{"compound": "AgCdScBr6", "space_group": "P-31c", "method": "r2SCAN+rVV10", "formation energy [eV/atom]": -1.3}
{"compound": "Ta3Mn", "space_group": "P4/mmm", "method": "r²SCAN", "formation energy [eV/atom]": 0.0}
{"compound": "MgAg2Ge", "space_group": "P4/mmm", "method": "r²SCAN", "formation energy [eV/atom]": 0.0}
{"compound": "Na3Mn3CrSe8", "space_group": "R-3m", "method": "r²SCAN", "formation energy [eV/atom]": -1.0}